DFT results

Formula & Space group & Case & Method & Remark & Surface energy per unit area [J/m²] \\
\hline
Cu1 Pd1 Sn1 (0 0 1) & I4/mmm & 13.5 Å slab & PET-MAD-S 1.6 (machine-learned potential) & - & 0.82 \\
tetragonal Heusler FeRh2Sn (1 0 0) & - & 8.2 Å slab & SevenNet-0 (machine-learned potential) & - & 1.43 \\
As1 C1 Ti2 (11-20) & R-3m & 6.3 Å slab & PBEsol & - & 2.11 \\
trinickel boride (1 0 0) & Cmcm & 6.8 Å slab & HSE06 & doubtful: it includes the strain energy of another functional's geometry & 2.67 \\
C1 N2 Nd2 O2 (11-20) & P-3m1 & 3.8 Å slab & PBEsol & - & 0.71 \\
Al1 Cr2 Mn3 (1 1 0) & P4/mmm & 7.9 Å slab & MACE-MPA-0 (machine-learned potential) & - & 2.30 \\
Al1 Ir2 Ti1 Y1 (1 0 0) & I-4m2 & 8.0 Å slab & MACE-MPA-0 (machine-learned potential) & - & 1.53 \\
MgNiO3 & R-3 & (0001) surface, 13.5 Å film & r2SCAN & - & 1.00 \\
Br1 F1 O1 Sn2 (1 1 0) & Cmme & 10.3 Å slab & r2SCAN & - & 0.15 \\
Al5 Ni1 (1 1 0) & P4/mmm & 3.9 Å slab & r²SCAN+rVV10 & - & 1.49 \\
Be6 Ni1 Zn1 (11-20) & R-3m & 7.3 Å slab & SG4 & doubtful: it includes the strain energy of another functional's geometry & 1.94 \\
Br2 Cl4 Rb2 Zr1 (0 1 0) & C2/m & 3.6 Å slab & PBEsol & - & 0.09 \\